Calculations on simple cubic Sn with DFT (PBEsol) yield a density of 7.111 g/cm³, a mean distance to the nearest neighbour of 3.027 Å, a lattice constant a of 3.027 Å and a mean distance from the Sn site to its 6 nearest neighbours of 3.027 Å. In the lab, Sn (A5, I41/amd) shows a density of 7.3 g/cm³ (298 K).

With DFT (PBE), we obtain for VFe2Al (Fm-3m) (+2% biaxial strain in the (110) plane) a lowest optical phonon at the zone centre (negative if imaginary) of 211.7 cm⁻¹.